Calculated properties

r2SCAN run on cubic Gd-Tl compound GdTl₃(110) surface in Pm-3m, top layer 2 Tl, then GdTl and, on the other side, top layer GdTl, then 2 Tl finished: averaged surface energy E_surf = 0.72 J m⁻², mean direction-averaged surface stress (tensile positive) = 0.9 N/m
r2SCAN run on Ti3InN in Pm-3m, (111) surface, ending in N over Ti3In and, on the other side, ending in Ti3In over N finished: averaged surface energy E_surf = 1.87 J m⁻², mean direction-averaged surface stress (tensile positive) = 1.0 N/m
r2SCAN run on Ca2Fe7O11 in C2/m, (11-1) surface, ending in CaFeO2 over O and, on the other side, ending in O over FeO finished: averaged surface energy E_surf = 1.25 J m⁻², mean direction-averaged surface stress (tensile positive) = 0.0 N/m
r2SCAN run on Sc2N in R-3m, (0001) surface, ending in Sc over N finished: averaged surface energy E_surf = 1.34 J m⁻², mean direction-averaged surface stress (tensile positive) = 0.2 N/m